Simulation summary

rhodium homoepitaxy on the (100) surface at a growth temperature of 520 K and a growth rate of 0.03 ML/s by PBE barriers and bonds in kinetic Monte Carlo -> log10 island density (cm^-2) 12.66, seed-layer fraction not covered at 1 monolayers 13.8 %
aluminum deposited at 100 monolayers per second on the (100) face of aluminum at 385 K and −2% strain by PBE barriers and bonds in kinetic Monte Carlo -> log10 island density (cm^-2) 12.97, seed-layer fraction not covered at 1 monolayers 8.16 %
palladium homoepitaxy on the (100) surface at a growth temperature of 310 K and a growth rate of 0.001 ML/s by PBE barriers and bonds in kinetic Monte Carlo -> log10 island density (cm^-2) 12.91, seed-layer fraction not covered at 1 monolayers 15.9 %
Cu/Pd(100) grown at −2% strain, 290 K and 0.001 ML s⁻¹ by PBE barriers and bonds in kinetic Monte Carlo -> log10 island density (cm^-2) 12.84, seed-layer fraction not covered at 1 monolayers 0.691 %
Pd deposited on Rh(100) at 570 K and 70 ML/s by PBE barriers and bonds in kinetic Monte Carlo -> log10 island density (cm^-2) 12.67, seed-layer fraction not covered at 1 monolayers 10.8 %
silver homoepitaxy on the (100) surface at a growth temperature of 255 K and a growth rate of 0.5 ML/s by PBE barriers and bonds in kinetic Monte Carlo -> log10 island density (cm^-2) 12.95, seed-layer fraction not covered at 1 monolayers 9.54 %
Au/Pd(100) grown at +2% strain, 330 K and 0.05 ML s⁻¹ by PBE barriers and bonds in kinetic Monte Carlo -> log10 island density (cm^-2) 12.77, seed-layer fraction not covered at 1 monolayers 2.92 %